Computed values

| Compound | Space group | Functional | Shear modulus of elasticity [GPa] | Young's modulus (Y) [GPa] |
|---|---|---|---|---|
| TaNbMo2B4 | Pm | GGA-PBEsol | 206 | 506 |
| NaCaMg4Cr4Si5O20(AsO4) | #120 | r2SCAN+U | 73 | 186 |
| Nb2CoSi2 | C2/m | r²SCAN | 122 | 307 |
| HfMo6S14I4Br2Cl6 | #12 | r2SCAN+D4 | 4 | 12 |
| NaLiCdGeO4 | #7 | r²SCAN | 29 | 78 |
| CdP2H | #15 | r²SCAN | 27 | 67 |
| CsAgHfTe3 | #63 | r2SCAN+rVV10 | 19 | 46 |
| Bi2Sn2O7 | #19 | r²SCAN | 61 | 155 |
| NaTl3Ag2Mg2Hg2S10 | #21 | r²SCAN | 14 | 38 |
| ZnPdF6 | #148 | r2SCAN+rVV10 | 32 | 79 |
| AuAlS2 | #166 | r2SCAN+rVV10 | 32 | 86 |
| Sr2Mg3AgAs4 | #156 | r²SCAN | 32 | 80 |
| Mg7Cd2O9 | #71 | r²SCAN | 99 | 246 |
| Sr3PbSe3S | #221 | r2SCAN+rVV10 | 30 | 75 |
| TiTaPd6 | #194 | r²SCAN | 92 | 241 |
| LiAl2Te4 | #164 | r2SCAN+rVV10 | 11 | 28 |